Calculated properties

1. cubic Mg2PdIn (F-43m, No. 216): GGA-PBEsol N(E) within ~0.2 eV of EF 0.244 states/eV per atom, Fermi-surface average of vF 11.20 10⁵ m/s
2. ω-Nb: rSCAN N(E) within ~0.2 eV of EF 0.884 states/eV per atom, Fermi-surface average of vF 4.953 10⁵ m/s
3. trigonal ZnSiN2 (P3m1, No. 156): PET-OMat-S (machine-learned potential) (remark: without LO-TO splitting) highest Γ-point phonon frequency 974 cm⁻¹
4. tetragonal CrTaO4 (I41md, No. 109), ferromagnetic (001) planes stacked antiferromagnetically: GGA-PBEsol volume 10.7 A^3/atom